[MEAM (force field)] Cu₂Co₃ (R3̄m), (101̄1) surface, 4.3 Å film: surface energy = 1.77 J/m²